First-principles data

With r2SCAN+rVV10, we obtain for Al_i in paraguanajuatite (bismuth selenide) a dNN(Al–Se) at q = +3 of 2.34 Å.